crystal & space group & system & method & result \\
\hline
orthorhombic tungsten diphosphide & - & r2SCAN-optimized geometry with lattice parameters a < c < b & r2SCAN + SOC & specific Sharvin conductance, (111) plane 0.189 ×10¹⁵ S/m² \\
Ta (tantalum metal) & Im-3m, cubic & randomly placed interstitial H atoms, 3.0 for every 100 atomic sites of the perfect crystal & DFT (PBEsol) & root-mean-square displacement of atoms from their ideal lattice positions 0.03 Å; largest principal strain against the perfect crystal at equal volume (in any cell, uncertain by up to 2 points) 0.3 %; average number of tantalum atoms coordinating an interstitial 4 \\